DFT results

compound  system  method  remark  log10 of the rate constant in cm³ molecule⁻¹ s⁻¹ (100 °C, high-pressure limit)  log10 of the rate constant in cm³ molecule⁻¹ s⁻¹ (200 °C, high-pressure limit)  log10 of the rate constant in cm³ molecule⁻¹ s⁻¹ (300 °C, high-pressure limit)  log10 of the rate constant in cm³ molecule⁻¹ s⁻¹ (400 °C, high-pressure limit)
metathesis reaction SiH(CH$_3$)$_3$ + AlH$_3$ → SiH$_2$(CH$_3$)$_2$ + AlH$_2$(CH$_3$) in the gas phase  -  transition-state theory with Eckart tunneling on CCSD(T)//ωB97X-D3(BJ)  not checked against measurements  -25.7  -23.2  -21.5  -20.3
gas-phase silylation Mo(CH2CHCH2)Cp(CO)2 + SiH4 → Mo(CH2CHCH2)(SiH3)(CO)2 + CpH  -  transition-state theory with Eckart tunneling on PW6B95-D3(BJ)//ωB97X-D3(BJ)  not checked against measurements  -45.7  -38.8  -34.2  -31.0
gas-phase reaction HN(CH3)2 + Si(CH3)(OSiH3)3 → CH4 + Si(OSiH3)3(N(CH3)2)  second reactant: a molecular model of a methyl; surface modeled: a low-k organosilicate  transition-state theory with Eckart tunneling on PBE0-D3(BJ)//ωB97X-D3(BJ)  not checked against measurements  -38.0  -33.1  -29.8  -27.5
gas-phase reaction CH3C(O)OH + Si(OCH3)(OSiH3)3 → Si(OH)(OSiH3)3 + CH3OC(CH3)O  second reactant: a molecular model of a methoxy group; surface modeled: silica  transition-state theory with Eckart tunneling on ωB97M-V//ωB97X-D3(BJ)  not checked against measurements  -50.9  -43.6  -38.8  -35.3
metathesis reaction MoBr$_4$ + SiH$_2$Cl$_2$ → MoBr$_3$Cl + SiH$_2$BrCl in the gas phase  -  transition-state theory with Eckart tunneling on ωB97M-V//ωB97X-D3(BJ)  not checked against measurements  -26.1  -23.6  -22.0  -20.8
gas-phase ligand exchange Nb((CH3)3CN)(N(CH3)2)3 + AlH3 → NbH((CH3)3CN)(N(CH3)2)2 + AlH2(N(CH3)2)  -  transition-state theory with Eckart tunneling on PBE0-D3(BJ)//ωB97X-D3(BJ)  not checked against measurements; in ωB97M-V at 300 °C it's limited by collisions, so only an upper bound; overstated, as the saddle lies below the reactants; the pair may be trapped as a complex  -9.4  -9.3  -9.3  -9.2
metathesis reaction SiHCl$_3$ + Al(CH$_3$)$_3$ → SiHCl$_2$CH$_3$ + Al(CH$_3$)$_2$Cl in the gas phase  -  transition-state theory with Eckart tunneling on r2SCAN-D4//ωB97X-D3(BJ)  not checked against measurements  -23.7  -21.9  -20.7  -19.8
gas-phase ligand exchange Ir(acac)(CO)2 + Al(C2H5)3 → Ir(C2H5)(CO)2 + Al(C2H5)2(acac)  acac: acetylacetonate  transition-state theory with Eckart tunneling on r2SCAN-D4//ωB97X-D3(BJ)  not checked against measurements; overstated, as the saddle lies below the reactants  -15.7  -15.9  -16.0  -16.0
gas-phase reaction Al(CH3)3 + Si(OCH3)(OSiH3)3 → Al(CH3O)(CH3)2 + Si(CH3)(OSiH3)3  second reactant: a molecular model of a methoxy group; surface modeled: silica  transition-state theory with Eckart tunneling on r2SCAN-D4//ωB97X-D3(BJ)  not checked against measurements  -20.3  -19.6  -19.0  -18.6
gas-phase formation of SiCl$_3$NHNH$_2$ and H$_2$ from SiHCl$_3$ and N$_2$H$_4$ by protonolysis  -  transition-state theory with Eckart tunneling on PBE0-D3(BJ)//ωB97X-D3(BJ)  the same calculation in ωB97M-V missed its lab check on rates  -30.6  -27.3  -25.1  -23.4
gas-phase formation of MoO$_2$(NH$_2$NH)Cl and HCl from MoO$_2$Cl$_2$ and N$_2$H$_4$ by protonolysis  -  transition-state theory with Eckart tunneling on CCSD(T)//ωB97X-D3(BJ)  the same calculation in ωB97M-V missed its lab check on rates; its basis overbinds saddles with such heavy atoms, so the barrier is probably too low  -17.8  -17.2  -16.8  -16.5
gas-phase reaction HN(CH3)2 + cyclo[CH2SiH2CH2SiH2] → CH3N(CH3)SiH2CH2SiH2CH3  second reactant: a molecular model of a carbosilane ring of two Si; surface modeled: a low-k organosilicate  transition-state theory with Eckart tunneling on r2SCAN-D4//ωB97X-D3(BJ)  not checked against measurements  -28.0  -25.2  -23.3  -21.9